With r²SCAN, we obtain for Be_In in bixbyite indium oxide [Ia-3, cubic] (In site with C2 symmetry, charge state +3, Be relaxed off-site) an on-site force constant of Be (softest direction) of 10.3 eV/Å², an on-site force constant of Be (intermediate direction) of 14.4 eV/Å² and an on-site force constant of Be (stiffest direction) of 18.0 eV/Å².